Within HSE06, BaCdGeS<sub>4</sub> (P2<sub>1</sub>/m, no. 11) is found to have an onset of strong absorption (10 per μm) of 4.207 eV, a reflectance at 589 nm of 16.55 %, a refractive index at 589 nm of 2.372, an extinction coefficient at 589 nm of 0.000, a refractive index at 193 nm of 2.575 and an extinction coefficient at 193 nm of 1.637. CuAlSe<sub>2</sub> (P6<sub>3</sub>/mmc, no. 194) was studied in M06-2X, where its onset of strong absorption (10 per μm) equals 5.150 eV, its reflectance at 589 nm equals 15.74 %, its refractive index at 589 nm equals 2.315, its extinction coefficient at 589 nm equals 0.000, its refractive index at 193 nm equals 3.293 and its extinction coefficient at 193 nm equals 1.001. As measured, CuAlSe2 (chalcopyrite, I-42d) has a refractive index of 2.6. O (P42/mnm) (at 8 GPa) was studied in r2SCAN+D4, where its onset of strong absorption (10 per μm) equals 6.204 eV, its reflectance at 589 nm equals 4.550 %, its refractive index at 589 nm equals 1.542, its extinction coefficient at 589 nm equals 0.000, its refractive index at 193 nm equals 2.153 and its extinction coefficient at 193 nm equals 0.414. When O2 (solid) at ambient pressure is measured, the refractive index is 1.25 (4 K). Within PBEsol, Tl2SnSeTe (P21/m) (remark: doubtful) is found to have an onset of strong absorption (10 per μm) of 0.913 eV. Within PBEsol, orthorhombic perovskite BiInO<sub>3</sub> (Pna2<sub>1</sub>, no. 33) is found to have an onset of strong absorption (10 per μm) of 3.031 eV, a reflectance at 589 nm of 21.95 %, a refractive index at 589 nm of 2.763, an extinction coefficient at 589 nm of 0.000, a refractive index at 193 nm of 1.918 and an extinction coefficient at 193 nm of 1.591. Within HSE06+D3, TiSHBr (R3m, no. 160) is found to have an onset of strong absorption (10 per μm) of 2.268 eV, a reflectance at 589 nm of 30.13 %, a refractive index at 589 nm of 3.433, an extinction coefficient at 589 nm of 0.066, a refractive index at 193 nm of 1.379 and an extinction coefficient at 193 nm of 1.637. Within BEEF-vdW, B<sub>3</sub>N<sub>2</sub>P (Fmm2, no. 42) is found to have an onset of strong absorption (10 per μm) of 2.342 eV, a reflectance at 589 nm of 28.80 %, a refractive index at 589 nm of 3.317, an extinction coefficient at 589 nm of 0.026, a refractive index at 193 nm of 1.716 and an extinction coefficient at 193 nm of 0.768. Within r²SCAN, CaMgGe (P-62m, no. 189) (+1.6% uniaxial strain along [0001]) is found to have an onset of strong absorption (10 per μm) of 1.551 eV, a reflectance at 589 nm of 57.93 %, a refractive index at 589 nm of 4.736, an extinction coefficient at 589 nm of 3.482, a refractive index at 193 nm of 0.890 and an extinction coefficient at 193 nm of 1.919.